Within HSE06 on r2SCAN geometries, an H atom (neighbours Ga at 1.66 Å (which has 3 O), Zn at 1.80 Å (3 O); nearest O at 2.51 and 2.71 Å) at an O vacancy holding one H (charge 0; as H on metal; the missing O was bonded to 2 Ga and 1 Zn; nearest metals Ga at 1.7 Å, Ga at 2.1 Å, Zn at 2.2 Å, Ga at 3.1 Å and Ga at 3.3 Å) in amorphous Ga-Zn-O with Ga:Zn = 2:1 (remark: a learned potential made the glass; it may ionize in a larger cell; this form is never the stable one in HSE06) is found to have a net s spin on the atom (in its PAW sphere) of 0.011 electrons.
lanthanum-doped ZrO₂ in the polar Pca2_1 phase, La on 12.5% of cation sites with compensating V_O on 3.12% of O sites (stress-free, one quasi-random Zr28La4O62 cell, single domain, axis 1 the long one and 3 along the polarization as counted from fluorite) was studied in r2SCAN+rVV10 (remark: not checked against measurements; the polar phase is strongly distorted; functionals disagree widely), where its piezoelectric constant e33 equals -0.50 C/m².
Within r2SCAN meta-GGA, a Zn atom (bonded to 4 O and 1 H; to 4 O without the defect; 2.22 Å from the defect) at an O vacancy holding one H (charge -1; as H on metal; the missing O was bonded to 2 Ga and 2 Zn; nearest metals Ga at 1.3 Å, Zn at 1.8 Å, Zn at 2.0 Å, Zn at 3.1 Å and Ga at 3.6 Å) in amorphous phase of In-Ga-Zn-O with 1:3:6 cation stoichiometry (remark: not checked against measurements; a learned potential made the glass; metals trap two of the electrons, and in HSE06 such forms are almost never as stable as charge +1; includes a lasting rearrangement of the glass; without the cell's charged background, about 0.2 eV higher per unit of positive charge; with the core hole its sign may differ) is found to have an initial-state Zn 1s binding-energy shift (relative to its element's mean in the defect-free film) of -0.05 eV and an initial-state Zn 1s binding-energy shift (relative to the same atom without the defect) of -0.02 eV.
the reactant complex (RC) for the addition reaction RuOF₄ + CH₃OH → Ru(CH₃O)(OH)F₄ in the gas phase (singlet) was studied in PW6B95-D3(BJ)//ωB97X-D3(BJ) (remark: not checked against measurements), where its enthalpy at 298 K relative to the separated reactants equals -42.5 kJ/mol.
The band of the rock of CH3 bonded to C (the higher in wavenumber of 2 such; 3 modes per cell) at the reacting site after the step O-H* + Hf(MeCp)2Me(OMe) → O-Hf(MeCp)2(OMe)* + CH4 on hydroxylated α-Al₂O₃(0001) with a bridging OH density of 15.3 nm⁻² (1.4 nm² cell) was studied in rev-vdW-DF2 (remark: such values missed their lab check in r2SCAN+rVV10; the product may have lower forms), where its harmonic wavenumber (intensity-weighted mean) equals 1009 cm-1.
A surface N atom (bonded to 2 Si, and to Si of the adsorbate; 0.2 Å below the adsorbate-free surface's top heavy atom) beside reacted SiH4 (split into SiH3 (on N and Si) and H (on Si)) on bare β-Si₃N₄ (0001) surface (coverage 0.67 per nm²) was studied in HSE06 ΔSCF on r2SCAN+rVV10 geometries (remark: its lab check passed, but had no case like this; the surface is metastable, as it has a lower form; other products may be lower), where its core-level N 1s binding energy (from the vacuum level of the adsorbate-free surface, calibrated to one measured line) equals 403.62 eV and its core-level N 1s binding-energy shift (relative to the substrate's own line) equals 0.96 eV.
monoclinic tantalum ditelluride (No. 12) (r2SCAN structure, axes b < c < a) was studied in r2SCAN + Boltzmann transport with a constant mean free path (remark: this method missed its lab check; without dispersion, so weakly bound layers or chains may lie too far apart; the bands' parts of the mean Hall coefficient nearly cancel, so unequal scattering could change even its sign; so anisotropic that a polycrystal's value can lie far from the mean), where its ordinary weak-field Hall coefficient at 295 K (negative if electron-like) (averaged over directions) equals -5.07 ×10⁻¹⁰ m³/C.
Within r2SCAN meta-GGA, C (interstitial) at the Al₃Sc/TiN coincidence interface ((111)∥(111), N-terminated TiN) (one solute atom per 0.87 nm², matched at 1:4 surface cells, rotated by 0°, TiN strained by -3.4% and -3.4%) (remark: not checked against measurements; an idealized interface, with no sites tried inside the TiN; the conductor would break within itself first) is found to have a free-surface segregation energy from an interstitial site in bulk Al3Sc (negative if bound) (solute on the Al3Sc fracture surface) of -0.68 eV.